First-principles data

We ran rev-vdW-DF2 on Ca4LaSTe7Y3 in P1 (close pair) (remark: doubtful: it includes the strain energy of another functional's geometry) and found that its pair binding energy (negative = bound) is -0.126 eV.
We ran DFT (r2SCAN) on the point defect Pt_{Cu} in Cu2YZn3 in P6/mmm (1 in 12) and found that its ΔE_sub is -1.41 eV.